Simulation summary

DFT-HSE06 predicts that H interstitial in amorphous InGaZnO$_{4}$ (cooling rate 270 K/ps) (average of 4 sites where the hydroxyl oxygen has 1 In and 1 Ga neighbors) (remark: a learned potential made the glass; not checked against measurements) has a lowest single-hop oxygen-to-oxygen proton migration barrier, charge +1 of 0.82 eV. DFT (LDA) gives vacancy-compensated Be-doped Pca2₁ Hf$_{0.5}$Zr$_{0.5}$O$_{2}$, Be on 3.12% of cation sites and vacancies on 1.56% of O sites ((111)-oriented film at +2% biaxial strain, single Zr$_{16}$Hf$_{15}$BeO$_{63}$ special quasirandom structure) (remark: not checked against measurements) an a-axis lattice constant of 5.222 Å, a b lattice parameter of 5.044 Å and a c-axis length of 5.057 Å. rev-vdW-DF2 with HSE06 band edges gives Si incorporated on the O sublattice in rutile (TiO$_{2}$) (each chemical potential set to the energy per atom of the pure element) (remark: an unsure finite-size correction; not checked against measurements) a defect formation energy with E$_{F}$ halfway between the VBM and CBM of -2.94 eV and a most stable charge state with the Fermi level at midgap of 6 e. ωB97M-V/SMD//B3LYP-D4 predicts that the cleavage of the Sn–O bond by H$_{2}$SO$_{4}$ in water for the Sn(OH)$_{3}$-OSn(OH)$_{3}$ cluster model of SnO$_{2}$ (3 additional explicit water molecules, 1 M preassociated etchant, incoming ligand binds to the metal first) (remark: this method missed its lab check; includes the metal's uptake of water; the metal may hold too few waters; forms with a further bridge, which can be much lower, were left out) has a product complex (PC) electronic energy relative to infinitely separated reactants of -177.7 kJ mol⁻¹. r²SCAN ΔSCF on r²SCAN+rVV10 geometries predicts that an F atom (in ClF; bonded to Cl) of reacted ClF3 (split into ClF2 (on Ru) and F (on Ru)) on ruthenium (0001) bearing a complete H adlayer in the fcc positions (0.99 nm⁻² coverage) (remark: its lab check passed, but had no case like this; other products may be lower) has a F 1s core-level binding energy (CLBE, Fermi-level reference, aligned to one measured peak) of 683.22 eV. HISS predicts that H_i near the interfaces of the HfO$_{2}$/SiO$_{2}$/Si(110) stack (5.2 Å into the amorphous HfO2 from interface 3, the second interface of SiO2 with HfO2, bonded to 1 O at charge +1, bonded to 2 Hf at charge -1) (remark: one site in one model; shallow levels aren't counted; its depth differs with its charge) has an energetically favored charge state with E$_{F}$ at the VBM of silicon of 1 e and a most stable charge state for a Fermi level at the Si conduction-band edge of -1 e. DFT-HSE06 predicts that La on Hf's site in monoclinic HfO2 (P21/c) (charge +2, spin 3/2, about C1 symmetry, nucleus: Hf with 7 O at 2.05 to 2.18 Å, 7.05 Å from the atom with the most spin) (remark: a lower, rearranged state exists) has a Voronoi atomic spin population ρ of -0.024 electrons, a s-orbital spin population in the atom's PAW sphere of -0.001 electrons, a p-orbital spin population in the atom's PAW sphere of -0.001 electrons and a N$_{d}$↑ − N$_{d}$↓ in the atom's PAW sphere of -0.024 electrons. DFT-r2SCAN gives a complex of Sb incorporated on the Sn sublattice and N incorporated on the O sublattice in rutile SnO$_{2}$ (defect charge of 0) (remark: such values missed their lab check) a ΔE$_{B}$(O 1s) relative to the perfect crystal (initial state, mean of 2 atoms 3.9 Å from the defect centre) of -0.15 eV. PBE0-D3(BJ)//ωB97X-D3(BJ) predicts that gaseous HfClBr2⁻ (singlet, anion of: dibromochlorohafnium) has a singlet-to-triplet electronic energy change of 0.23 eV. transition-state theory on optB88-vdW//r²SCAN+rVV10 predicts that the reaction O-H* + Ru(dmpd)2 → O-Ru(dmpd)* + Hdmpd (Ru(dmpd)2 = bis(2,4-dimethylpentadienyl)ruthenium) at a full inhibitor layer of acetic acid (bound by AcOH + OH* → C2H3O2* + H2O; 3.4 per nm²), less one molecule per cell, on a-SiO$_{2}$ with an OH site density of 4.1 sites/nm² (A = 1.45 nm², P = 10 Pa) (remark: not checked against measurements; a lower path may exist; a spectator ligand has slipped on or left its metal; an unconfirmed saddle; one patch of a glass that a learned potential made; the slab has a lower form; with estimated vibrations) has a log10(k/s⁻¹) from the adsorbed state at 250 °C of -6.1. DFT-r2SCAN gives AlN (P6$_{3}$mc, #186) (hexagonal wurtzite, shear plane (10-11), shear direction [-12-10], cell otherwise free to deform) a relative volume change at 1.4% shear strain of 0.0 %, a relative volume change at 3.5% shear strain of 0.0 %, a relative volume change at 7% shear strain of -0.1 %, a relative volume change at 10.5% shear strain of -0.3 %, a relative volume change at 14% shear strain of -0.6 % and a relative volume change at 17.5% shear strain of -1.0 %. r²SCAN ΔSCF on r²SCAN+rVV10 geometries gives a Si atom (in Cl5Si2; bonded to 2 Cl and Si, and to Ni of the surface) of reacted Si2Cl6 (split into Cl5Si2 (on Ni) and Cl (on Al and Ni)) on clean NiAl(110) (1.08 nm⁻² coverage) (remark: not checked against measurements; other products may be lower) a Si 2p3/2 binding energy shift with respect to Si bound to 3 Cl and another Si in gaseous Si$_{2}$Cl$_{6}$ (adsorbate-free surface's work function added) of -3.37 eV, an initial-state contribution to the Si 2p3/2 core-level shift relative to Si bonded to 3 Cl and Si in gas-phase Si$_{2}$Cl$_{6}$ (work function of the adsorbate-free surface added) of -0.85 eV and a screening contribution to the Si 2p3/2 binding energy shift with respect to Si bound to 3 Cl and Si in gaseous Si$_{2}$Cl$_{6}$ (adsorbate-free surface work function added) of -2.52 eV. one-shot HSE06 on r²SCAN+rVV10 orbitals and geometries gives a free-standing Hf$_{0.5}$Zr$_{0.5}$O$_{2}$ slab (parent phase: non-polar orthorhombic Pbcn, orientation: (111), cation layers: 5) (indexing cell: 4.9 × 5.7 × 5.2 Å, cation order: alternating Hf/Zr planes, H$_{2}$O coverage: 2 per 48 Å² cell on each face) (remark: not checked against measurements; sensitive to the arrangement of H; the k-mesh can miss a band edge) an ionisation energy on the higher-vacuum-level side of 8.39 eV, an IP (surface with the lower vacuum level) of 8.21 eV, an EA (higher-vacuum-level surface) of 2.20 eV, a χ (surface with lower E$_{vac}$) of 2.03 eV and a computed electronic band gap (counting any surface states) of 6.18 eV. rev-vdW-DF2 on r²SCAN+rVV10 geometries gives one Ar atom on free-standing monolayer h-BN with a ten-atom hole (two fused rings) whose 8 rim atoms each carry one H (the relaxed defect's two sides differ, and one is called the upper) (remark: r2SCAN+rVV10 missed its lab check on the few such cases measured) an adsorption energy (in its physisorption well on the upper side, negative if bound) of -0.093 eV. HSE06 on r²SCAN geometries predicts that a Zn atom (neighbours O at 1.94, 1.96 and 1.98 Å; H at 1.79 Å; nearest metal Zn at 2.81 Å; 1.79 Å from the defect) at interstitial H (charge 0; as H on metal; nearest metals Zn at 1.8 Å, Zn at 1.8 Å, Ga at 3.1 Å, In at 3.1 Å and Zn at 3.2 Å) in In-Ga-Zn oxide (amorphous, 1:1:4 metal atomic ratio) (remark: a learned potential made the glass; the structure isn't a minimum in HSE06; this form is never the stable one in HSE06) has a s-orbital spin population in the atom's PAW sphere of -0.008 electrons, a p-orbital spin population in the atom's PAW sphere of 0.009 electrons and an atomic d spin population ρ$_{d}$ within the PAW radius of 0.036 electrons. DFT-r2SCAN predicts that the V_Al–H complex in ScAl$_{3}$ (Pm-3m, #221) (H coordination: 1 Al + 2 Sc) (remark: not checked against measurements) has a binding energy of interstitial hydrogen to the vacancy excluding ZPE (positive for attraction) of 0.64 eV and an interstitial H–vacancy binding energy including zero-point energy (positive = attractive) of 0.66 eV. DD-RSH-CAM gives Zn incorporated on the Si sublattice in 3C-SiC a closest zinc–carbon distance, charge state -2 of 2.05 Å and a Zn off-site displacement, q = -2 of 0.00 Å. ωB97M-V//r²SCAN+rVV10 predicts that atomic H adsorbed on β-Si3N4(0001) with 6.0 Si-H and 6.0 NH per nm² (adsorbate density 0.67 nm^-2) (remark: not checked against measurements) has an adsorption energy E$_{ads}$ (negative = exothermic) of 0.03 eV and an adsorption energy E$_{ads}$, with ½ E(H$_{2}$) as the adsorbate reference of 2.39 eV. PBEsol ΔSCF on r²SCAN+rVV10 geometries predicts that a surface Ti atom (bonded to 3 O, and to O and 2 Cl of the adsorbate; 1.1 Å above the adsorbate-free surface's top heavy atom) beside intact adsorbed MoOCl4 on O-terminated TiN(111) (1 ML of O on the sites of the next N layer, with H on one third of the O atoms) (1.08 nm⁻² coverage) (remark: its lab check passed, but had no case like this; an idealized termination; its calibration, in a metal, may not carry over; a bond of the surface opens) has a Ti 2p3/2 core-level binding energy (CLBE, Fermi-level reference, aligned to one measured peak) of 455.04 eV. PBEsol + non-self-consistent spin-orbit coupling on rescaled r²SCAN geometries predicts that an isolated 1.42 nm thick (100) slab of Mo (Im-3m, #229) (thickness of 9 atomic planes) has a Fermi-level DOS per atom of 0.895 states/(eV atom). HSE06 on r²SCAN geometries gives an O atom (bonded to 2 In and 1 Zn; 3.13 Å from the defect) at an O vacancy holding one H (charge +1; as H on metal; the missing O was bonded to 3 In and 1 Zn; nearest metals Zn at 1.9 Å, In at 2.1 Å, In at 2.5 Å, In at 2.6 Å and Zn at 3.5 Å) in amorphous In-Ga-Zn oxide (In:Ga:Zn = 2:1:1) (remark: such values missed their lab check; a learned potential made the glass) a ¹⁷O NMR quadrupolar coupling parameter C_Q of 6.81 MHz. DFT-HSE06 gives an interstitial N2 molecule in amorphous In-Ga-Zn oxide (In:Ga:Zn = 2:2:1) (Fermi level at the conduction band minimum, against N2 gas) (remark: a learned potential made the glass; not checked against measurements; without dispersion) a site-to-site standard deviation of the formation energy E$_{f}$ in the 0 charge state (sites beside voids) of 0.54 eV. DFT-HSE06 gives half-Heusler BiNiMg (remark: not checked against measurements) a spin-summed Fermi surface area of 27.3 Å⁻², an average carrier speed at the Fermi level of 9.30 ×10⁵ m/s and a Fermi-level DOS per atom of 0.375 states/(eV atom). DFT-r2SCAN gives an O atom (bonded to 2 In and 1 Ga; 2.67 Å from the defect) at interstitial H (charge +1; as a hydroxyl; nearest metals In at 2.7 Å, In at 2.8 Å, In at 2.8 Å, In at 3.0 Å and In at 3.0 Å) in amorphous In-Ga-O with In:Ga = 3:1 (remark: not checked against measurements; a learned potential made the glass; includes a lasting rearrangement of the glass; without the cell's charged background, about 0.2 eV higher per unit of positive charge; with the core hole its sign may differ) an initial-state chemical shift of the O 1s binding energy from its mean in the defect-free film of 0.10 eV and an initial-state oxygen 1s core-electron binding energy minus that of the same atom without the defect of 0.34 eV.